{"formula": "Ba₈Fe₇GaSi₄O₂₈", "sg": "P1, triclinic", "xc": "r2SCAN+U", "formation energy per atom [eV/atom]": -2.68}
{"formula": "CsRb₄Li₄Mg₆H₇F₁₄", "sg": "Cmmm, orthorhombic", "xc": "r2SCAN+rVV10", "formation energy per atom [eV/atom]": -2.44}
{"formula": "Cs2NaInSb2", "sg": "Ibam", "xc": "r2SCAN+rVV10", "formation energy per atom [eV/atom]": -0.65}
{"formula": "Nb6V3O11", "sg": "R-3m", "xc": "r2SCAN+U", "formation energy per atom [eV/atom]": -2.34}
{"formula": "Tm₂CdO₂Cl₄", "sg": "P3̄m1, trigonal", "xc": "r2SCAN+D4", "formation energy per atom [eV/atom]": -2.85}
{"formula": "KCa₃Al₃Ge₃O₁₄", "sg": "Cm, monoclinic", "xc": "r2SCAN", "formation energy per atom [eV/atom]": -2.73}
{"formula": "TaSe₃", "sg": "P2₁/m, monoclinic", "xc": "optB86b-vdW", "formation energy per atom [eV/atom]": -0.65}
{"formula": "SrGe3Si4", "sg": "P-3m1", "xc": "r2SCAN", "formation energy per atom [eV/atom]": -0.16}
{"formula": "InGa3Sb4", "sg": "I-42m", "xc": "r2SCAN", "formation energy per atom [eV/atom]": -0.23}
{"formula": "Re₈RuOs", "sg": "Pm, monoclinic", "xc": "r2SCAN", "formation energy per atom [eV/atom]": -0.05}
{"formula": "CsAsCl2F2", "sg": "Cmcm", "xc": "HSE06", "formation energy per atom [eV/atom]": -1.86}
{"formula": "BaPdP2O7", "sg": "Pnma", "xc": "r2SCAN+rVV10", "formation energy per atom [eV/atom]": -2.39}